Formula	Symmetry	Theory	Result	measured
NiF₂	Pbcn, #60	HSE06	average linear thermal expansion coefficient at 300 K (HSE06, full QHA) 11.1 ×10⁻⁶ K⁻¹; fraction of the positive contribution to thermal expansion canceled by modes with negative Grüneisen parameters at 300 K (HSE06) 1 %; minimum linear thermal expansion coefficient over all directions at 300 K (HSE06) 8.2 ×10⁻⁶ K⁻¹; maximum linear thermal expansion coefficient over all directions at 300 K (HSE06) 13.2 ×10⁻⁶ K⁻¹; difference between the largest and smallest axial thermal expansion coefficients at 300 K from HSE06 5.0 ×10⁻⁶ K⁻¹	NiF2 (rutile, P42/mnm): linear thermal expansion coefficient 9 10⁻⁶/K (along c, 298 K)
SrY₄Ge₃Si₂O₁₇	P2₁/m, #11	fully quasi-harmonic phonons in HSE06 (with r2SCAN's k-mesh correction)	average linear thermal expansion coefficient at 300 K (HSE06, full QHA) 3.3 ×10⁻⁶ K⁻¹	-
Y₂Sc₄Si₆O₂₁	C2/m, #12	fully quasi-harmonic phonons in HSE06 (with r2SCAN's k-mesh correction)	average linear thermal expansion coefficient at 300 K (HSE06, full QHA) 2.8 ×10⁻⁶ K⁻¹	-
Pm₃Pd₂₀P₆	Fm3̄m, #225	fully quasi-harmonic phonons in HSE06 (with r2SCAN's k-mesh correction)	average linear thermal expansion coefficient at 300 K (HSE06, full QHA) 15.0 ×10⁻⁶ K⁻¹	-
wurtzite-derived Zn₃WN₄	-	fully quasi-harmonic phonons in HSE06 (with r2SCAN's k-mesh correction)	average linear thermal expansion coefficient at 300 K (HSE06, full QHA) 5.6 ×10⁻⁶ K⁻¹	-
Y3GaTe6	Cmc21	fully quasi-harmonic phonons in HSE06 (with r2SCAN's k-mesh correction)	average linear thermal expansion coefficient at 300 K (HSE06, full QHA) 12.9 ×10⁻⁶ K⁻¹	-
Be₆SiO₈	P4̄2m, #111	fully quasi-harmonic phonons in HSE06 (with r2SCAN's k-mesh correction)	average linear thermal expansion coefficient at 300 K (HSE06, full QHA) 4.6 ×10⁻⁶ K⁻¹	-
Y₂WN₄	Pnma, #62	fully quasi-harmonic phonons in HSE06 (with r2SCAN's k-mesh correction)	average linear thermal expansion coefficient at 300 K (HSE06, full QHA) 6.2 ×10⁻⁶ K⁻¹	-